Computed values

According to r2SCAN+rVV10, Ba-doped monoclinic Hf₀.₅Zr₀.₅O₂ (P21/c) with Ba on 3.12% of cation sites and charge-compensating vacancies on 1.56% of O sites (epitaxial constraint: polar phase (001), biaxial strain +2%, orientation of lowest energy for this phase, 1 SQS, Zr₁₆Hf₁₅BaO₆₃) has a density of 7.807 g/cm3 and an effective polar-mode frequency of 340 cm-1.
At the r2SCAN level, atomically smooth, adsorbate-free Zr-terminated Zr₂Si(101) with the CuAl₂ structure (as-cut d_12 = 0.38 Å, second layer (Si), 1x1 surface unit cell) shows a change in the topmost interlayer distance, relative to its unrelaxed value of -40.0 %.